First-principles data

Crystal; Symmetry; Case; Functional; Result
orthorhombic Y3NS3; Pnma; calculated at 300 K; DFT (r2SCAN); "median mean free path (MFP) of heat-conducting phonons 21 nm; median group speed of heat-conducting phonon modes 2.5 km s⁻¹; τ_median of heat-conducting phonons 7.5 ps"
CrB-type RhTh; -; -; DFT (r2SCAN); electron-phonon resistivity at 300 K 14.0 μΩ·cm
hexagonal Mo3Te2Se4; P-6m2; -; r2SCAN+rVV10; "energy above the convex hull 37 meV/atom; energy of cohesion 4.33 eV atom⁻¹; ρ_calc 6.93 g/cm3; spin-orbit-corrected formation energy per atom -0.563 eV atom⁻¹"
orthorhombic AlYBa2Te5; Cmc21; -; r2SCAN+rVV10; energy of the nonpolar reference structure relative to the polar phase 150 meV/atom
8H-MnBaO3; -; calculated at 300 K; r2SCAN+U; "κph 4.1 W/m·K; phonon thermal conductivity of the isotopically pure crystal 4.1 W/m·K; κL at 100 nm grain size 3.1 W/m·K; lattice thermal diffusivity 1.7 mm²/s; heat capacity at constant volume (Cv) 2.47 MJ/(m³ K); anharmonic phonon linewidth as a percentage of phonon frequency (weighted by heat capacity) 1.6"
monoclinic ZnMg2O3; Cc; calculated at 300 K; DFT (r2SCAN); "median mean free path (MFP) of heat-conducting phonons 110 nm; median group speed of heat-conducting phonon modes 4.1 km s⁻¹; τ_median of heat-conducting phonons 25 ps"
tetragonal In2ZnGeN4; I-42m; -; DFT (r2SCAN); "phonon contribution to the Helmholtz free energy (T = 50 K) 68 meV/atom; phonon contribution to the Helmholtz free energy (T = 100 K) 67 meV/atom; phonon contribution to the Helmholtz free energy (T = 200 K) 57 meV/atom; phonon contribution to the Helmholtz free energy (T = 298 K) 40 meV/atom; phonon contribution to the Helmholtz free energy (T = 600 K) -47 meV/atom; phonon contribution to the Helmholtz free energy (T = 1000 K) -218 meV/atom"
trigonal SnGaAsO6; P-31c; calculated at 600 K; DFT (r2SCAN); "cutoff frequency for 50% of the phonon heat transport in 100 nm grains 108 cm^-1; cutoff frequency for 90% of the phonon heat transport in 100 nm grains 271 cm^-1"
monoclinic CuYCaTe3; P21/m; n-type carriers; HSE06 with spin–orbit coupling; "peak τ-scaled power factor σS²/τ at 300 K 5.9 ×10¹⁰ W/(m K² s); peak τ-scaled power factor σS²/τ at 600 K 11 ×10¹⁰ W/(m K² s); peak τ-scaled power factor σS²/τ at 900 K 17 ×10¹⁰ W/(m K² s)"
monoclinic Y3NdS6; P21/m; calculated at 300 K; DFT (r2SCAN); "cutoff frequency for 50% of the phonon heat transport in 100 nm grains 66 cm^-1; cutoff frequency for 90% of the phonon heat transport in 100 nm grains 146 cm^-1"
monoclinic NiP2S6; C2; calculated at 300 K; r2SCAN+rVV10; "median group velocity of heat-carrying phonons along the direction of highest thermal conductivity 2.9 km s⁻¹; median τ of heat-carrying phonons along the κ_max direction 18 ps"
rhombohedral AlBiO3; R3m; -; DFT (r2SCAN); "frequency of the most intense Raman mode 127 cm^-1; percentage contribution of the strongest mode to the total integrated Raman intensity 66; scattering efficiency of the strongest Raman-active phonon 1300 ×10⁻⁹ per cm per sr; combined scattering efficiency of all Raman-active modes 2000 ×10⁻⁹ per cm per sr; directionally averaged high-frequency permittivity 5.31"
orthorhombic ScAsS3; Pnma; -; hybrid DFT (HSE06); "ion-clamped dielectric constant 6.93; index of refraction 2.63; linear birefringence 0.398; reflectance R (hν < Eg) 0.202; electronic contribution to the polarizability 17.6 Å³ per formula unit"
rhombohedral VCr2ScO6; R3; calculated at 600 K; r2SCAN+U; "κph 8.6 W/m·K; phonon thermal conductivity of the isotopically pure crystal 8.6 W/m·K; κL at 100 nm grain size 6.3 W/m·K; lattice thermal diffusivity 2.3 mm²/s; heat capacity at constant volume (Cv) 3.71 MJ/(m³ K); anharmonic phonon linewidth as a percentage of phonon frequency (weighted by heat capacity) 2.2"
triclinic NiMgP2O7; P-1; -; r2SCAN+U; "1D u_rms(Mg) at 0 K 0.051 Å; 1D u_rms(Ni) at 0 K 0.042 Å; 1D u_rms(P) at 0 K 0.038 Å; 1D u_rms(O) at 0 K 0.056 Å"
B19 IrW; -; -; DFT (r2SCAN); "rms displacement of W along the a axis at 298 K 0.051 Å; u_rms(W) along b at 298 K 0.048 Å; W c-axis RMS displacement at 298 K 0.046 Å; rms displacement of Ir along the a axis at 298 K 0.048 Å; u_rms(Ir) along b at 298 K 0.044 Å; Ir c-axis RMS displacement at 298 K 0.048 Å"